When Pd (Fm-3m) is measured, the C44 is 71.2 GPa (0 K, adiabatic). According to PBE, palladium has a stiffness matrix element C44 of 63.90 GPa.

According to PBE, Li3In (I4/mmm) has a stiffness matrix element C44 of 28.22 GPa.

At the MACE-MPA-0 (machine-learned potential) level, Cd2HfSnO6 (R3) shows a stiffness matrix element C44 of 38.50 GPa, a Poisson's ratio (Voigt–Reuss–Hill average) of 0.357, a longitudinal sound speed in the polycrystalline material of 4.971 km s⁻¹, a transverse sound velocity vt of the polycrystalline aggregate of 2.342 km s⁻¹ and a θD from the mean sound velocity of 329.6 K.

At the PET-OMAD-S (machine-learned potential) level, CdZnTe2 (P3m1) shows a stiffness matrix element C44 of 15.23 GPa, a Poisson's ratio (Voigt–Reuss–Hill average) of 0.323, a longitudinal sound speed in the polycrystalline material of 3.377 km s⁻¹, a transverse sound velocity vt of the polycrystalline aggregate of 1.728 km s⁻¹ and a θD from the mean sound velocity of 183.3 K.